First-principles data

r2SCAN+rVV10 predicts that the reaction S-S + H2O → S-OH + H-S of one molecule with one S-S bond in amorphous GeS2 (at one 2.06 Å bond picked as typical, with the attacked S bonded to 1 S and 1 Ge, and the leaving S to 1 S and 1 Ge at an angle of 102° to the bond, with the molecule beside it, before it reacts) (remark: a learned potential made the glass) has a Bader charge of the attacked S of -0.32 e, a Bader charge of the leaving S of -0.31 e, a Bader charge of the molecule's O of -1.25 e and a Bader charge of the transferred H of 0.62 e.